{"compound": "bare Cu(111) against SiOCH (modelled by methylated amorphous SiO2 with 2.8 Si-CH3 and 1.4 OH per nm²)", "system": "initial uptake of bis(cyclopentadienyl)cobalt after the inhibitor bis(dimethylamino)dimethylsilane (100 Pa; a full layer wherever it stays), partial pressure of the precursor: 10 Pa", "method": "transition-state theory on r2SCAN+rVV10 (no better than guessing on published processes)", "remark": "this method missed its lab check on sticking probabilities; first steps on ideal surfaces, not a film's selectivity; one patch of a glass that a learned potential made; the slab may have a lower form; this approach missed its lab check on selectivity; uptake on Cu(111) may be too high; uptake on SiOCH is rough", "log10 of the uptake rate ratio of Cu(111) to SiOCH at 150 °C": 15.5, "log10 of the uptake rate ratio of Cu(111) to SiOCH at 250 °C": 12.3, "log10 of the uptake rate ratio of Cu(111) to SiOCH at 350 °C": 10.1}